When a Zn atom (neighbours O at 1.90, 1.90 and 1.92 Å; H at 1.71 Å; nearest metal Ga at 3.12 Å; 1.71 Å from the defect) at interstitial H (charge 0; as H on metal; nearest metals Zn at 1.7 Å, Zn at 2.0 Å, Ga at 2.7 Å, Zn at 2.9 Å and In at 3.2 Å) in am-InGaZnO4 is calculated with LAK on r2SCAN geometries (remark: a learned potential made the glass; this form is never the stable one in HSE06), the net s spin on the atom (in its PAW sphere) is -0.010 electrons, the net p spin on the atom (in its PAW sphere) is 0.016 electrons and the net d spin on the atom (in its PAW sphere) is 0.073 electrons.